First-principles data

Calculations on monoclinic Co15RuAl15B [Cm, no. 8] with r2SCAN yield an E_form of -0.48 eV per atom.

Calculations on lithium niobite (LiNbO2) with DD-RSH-CAM with spin-orbit coupling yield a computed band-gap energy of 2.52 eV.

With r2SCANh, we obtain for Ag8PbMg16CdGa6S32 [P1] an E_form of -1.11 eV per atom.

With r2SCAN, we obtain for monoclinic Hf4ON [P2_1/c, no. 14] an E_form of -1.62 eV per atom.